a-Sn₀.₄₁Zn₀.₃₄Ga₀.₂₅O₁.₅₃₅ by r²SCAN+rVV10 (remark: a learned potential made the glass) => isochoric specific heat capacity from harmonic phonons at 500 K 0.502 J g⁻¹ K⁻¹, isochoric specific heat capacity from harmonic phonons at 600 K 0.519 J g⁻¹ K⁻¹
amorphous In65Sn35 oxide by r²SCAN+rVV10 (remark: a learned potential made the glass) => isochoric specific heat capacity from harmonic phonons at 500 K 0.422 J g⁻¹ K⁻¹, isochoric specific heat capacity from harmonic phonons at 600 K 0.435 J g⁻¹ K⁻¹
a-Zr₀.₇₄Si₀.₂₆O₂ by r²SCAN+rVV10 (remark: a learned potential made the glass) => isochoric specific heat capacity from harmonic phonons at 500 K 0.606 J g⁻¹ K⁻¹, isochoric specific heat capacity from harmonic phonons at 600 K 0.631 J g⁻¹ K⁻¹
amorphous Si87B13 oxide by r²SCAN+rVV10 (remark: a learned potential made the glass; the cells have voids) => isochoric specific heat capacity from harmonic phonons at 100 K 0.265 J g⁻¹ K⁻¹, isochoric specific heat capacity from harmonic phonons at 150 K 0.414 J g⁻¹ K⁻¹, isochoric specific heat capacity from harmonic phonons at 200 K 0.542 J g⁻¹ K⁻¹, isochoric specific heat capacity from harmonic phonons at 250 K 0.651 J g⁻¹ K⁻¹, isochoric specific heat capacity from harmonic phonons at 300 K 0.745 J g⁻¹ K⁻¹, isochoric specific heat capacity from harmonic phonons at 400 K 0.890 J g⁻¹ K⁻¹
amorphous Ni57W43 by DFT-r2SCAN (remark: a learned potential made the glass; some cells are partly ordered) => isochoric specific heat capacity from harmonic phonons at 100 K 0.136 J g⁻¹ K⁻¹, isochoric specific heat capacity from harmonic phonons at 150 K 0.173 J g⁻¹ K⁻¹, isochoric specific heat capacity from harmonic phonons at 200 K 0.192 J g⁻¹ K⁻¹, isochoric specific heat capacity from harmonic phonons at 250 K 0.201 J g⁻¹ K⁻¹, isochoric specific heat capacity from harmonic phonons at 300 K 0.207 J g⁻¹ K⁻¹, isochoric specific heat capacity from harmonic phonons at 400 K 0.213 J g⁻¹ K⁻¹
a-Zr₀.₇₂Ta₀.₂₈O₂.₁₄ by r²SCAN+rVV10 (remark: a learned potential made the glass) => isochoric specific heat capacity from harmonic phonons at 500 K 0.463 J g⁻¹ K⁻¹, isochoric specific heat capacity from harmonic phonons at 600 K 0.478 J g⁻¹ K⁻¹
amorphous Sb25Te38Se37 by r²SCAN+rVV10 (remark: a learned potential made the glass) => isochoric specific heat capacity from harmonic phonons at 500 K 0.228 J g⁻¹ K⁻¹, isochoric specific heat capacity from harmonic phonons at 600 K 0.229 J g⁻¹ K⁻¹
a-Ag₂₅Ge₉Te₆₆ by r²SCAN+rVV10 (remark: a learned potential made the glass) => isochoric specific heat capacity from harmonic phonons at 500 K 0.210 J g⁻¹ K⁻¹, isochoric specific heat capacity from harmonic phonons at 600 K 0.211 J g⁻¹ K⁻¹
a-Hf₀.₅₄Y₀.₃₈Al₀.₀₈OxNy (N/(N+O) = 0.19) by r²SCAN+rVV10 (remark: a learned potential made the glass) => isochoric specific heat capacity from harmonic phonons at 100 K 0.136 J g⁻¹ K⁻¹, isochoric specific heat capacity from harmonic phonons at 150 K 0.202 J g⁻¹ K⁻¹, isochoric specific heat capacity from harmonic phonons at 200 K 0.253 J g⁻¹ K⁻¹, isochoric specific heat capacity from harmonic phonons at 250 K 0.290 J g⁻¹ K⁻¹, isochoric specific heat capacity from harmonic phonons at 300 K 0.318 J g⁻¹ K⁻¹, isochoric specific heat capacity from harmonic phonons at 400 K 0.352 J g⁻¹ K⁻¹
a-Al₀.₆₁Li₀.₂Sr₀.₁₉O₁.₂₀₅ by r²SCAN+rVV10 (remark: a learned potential made the glass) => isochoric specific heat capacity from harmonic phonons at 100 K 0.255 J g⁻¹ K⁻¹, isochoric specific heat capacity from harmonic phonons at 150 K 0.404 J g⁻¹ K⁻¹, isochoric specific heat capacity from harmonic phonons at 200 K 0.528 J g⁻¹ K⁻¹, isochoric specific heat capacity from harmonic phonons at 250 K 0.628 J g⁻¹ K⁻¹, isochoric specific heat capacity from harmonic phonons at 300 K 0.706 J g⁻¹ K⁻¹, isochoric specific heat capacity from harmonic phonons at 400 K 0.812 J g⁻¹ K⁻¹
amorphous Si35Hf34La31 oxynitride with 29% N by r²SCAN+rVV10 (remark: a learned potential made the glass) => isochoric specific heat capacity from harmonic phonons at 100 K 0.146 J g⁻¹ K⁻¹, isochoric specific heat capacity from harmonic phonons at 150 K 0.212 J g⁻¹ K⁻¹, isochoric specific heat capacity from harmonic phonons at 200 K 0.264 J g⁻¹ K⁻¹, isochoric specific heat capacity from harmonic phonons at 250 K 0.304 J g⁻¹ K⁻¹, isochoric specific heat capacity from harmonic phonons at 300 K 0.336 J g⁻¹ K⁻¹, isochoric specific heat capacity from harmonic phonons at 400 K 0.379 J g⁻¹ K⁻¹
amorphous Hf66Si21Al13 oxynitride with 10% N by r²SCAN+rVV10 (remark: a learned potential made the glass) => isochoric specific heat capacity from harmonic phonons at 500 K 0.390 J g⁻¹ K⁻¹, isochoric specific heat capacity from harmonic phonons at 600 K 0.407 J g⁻¹ K⁻¹